{"formula": "Al₆Cu₃Mn", "sg": "P3m1", "case": "(112̄0) surface plane, t_film = 4.1 Å", "xc": "HSE06", "remark": "doubtful: it includes the strain energy of another functional's geometry", "surface energy [J/m²]": 1.05}
{"formula": "Sr4AuZn3", "sg": "Pmm2", "case": "Ni substituting for Au, 1 in 4", "xc": "r²SCAN", "density of states within about 0.4 eV of the Fermi level [states/eV per atom]": 0.733}
{"formula": "ordered Sc₀.₅In₀.₂₅Ga₀.₂₅N", "sg": "Pmmm", "case": "neutral vacant indium site (VIn), supercell size: 32 atoms, reference: pure elements", "xc": "r²SCAN", "formation energy [eV]": 4.06}
{"formula": "AuBiMgTe₃", "sg": "P2₁/m", "case": "(110) surface plane, t_film = 7.8 Å", "xc": "HSE12s", "ionization potential [eV]": 5.35}
{"formula": "β-zinc pyrovanadate", "sg": "C2/m", "case": "cobalt-on-vanadium substitution (Co_V), doped with 16.7% cobalt", "xc": "PBEsol", "net spin moment of the cell [μB]": 3.999, "largest spin moment on one atom [μB]": 2.312}
{"formula": "Co3AgCu2", "sg": "P3m1", "xc": "PBEsol", "formation energy [eV per atom]": 0.23}
{"formula": "La9In3N2", "sg": "P-3m1", "case": "C substituting for N, 1 in 4", "xc": "r2SCAN+D4", "substitution energy [eV]": 2.41}
{"formula": "ordered HfTaSe₃.₅Te₀.₅", "sg": "Pm", "case": "neutral vacant tantalum site (VTa) (site 2 of 2), supercell size: 24 atoms, reference: pure elements", "xc": "HSE06+D3(BJ)", "remark": "doubtful: it includes the strain energy of another functional's geometry", "formation energy [eV]": 3.32}